DFT results

At the LDA level, Li₂MgZnAs₂ (P4̄m2) (superlattice with 1/1 periodicity) shows a volume of 17.6 Å^3/atom.
According to SevenNet-0 (machine-learned potential), Ca₂Rh₃Cu₂B₄ (Fmmm) has a volume of 13.9 Å^3/atom.
At the r²SCAN level, Ge₂SiC (P3m1) shows a volume of 16.2 Å^3/atom.
At the PBEsol+D3(BJ) level, BeCd₂Te₃ (P3m1) ((0001) plane strained biaxially by -1.2%) shows a volume of 28.3 Å^3/atom.
According to PET-OMAD-S (machine-learned potential), SrPbCl4 (P4/mmm) has a volume of 27.6 Å^3/atom.
At the r²SCAN+rVV10 level, Rb₂PbCd₂Se₄ (C2/m) shows a volume of 30.7 Å^3/atom.
According to PET-OMat-S (machine-learned potential), MgAg₂Al₂ (C2/m) (under an applied pressure of 4.5 GPa) has a volume of 16.9 Å^3/atom.
At the BEEF-vdW level, HSbS₂ (C2/m) ((010) plane strained biaxially by +0.8%) shows a volume of 24.5 Å^3/atom.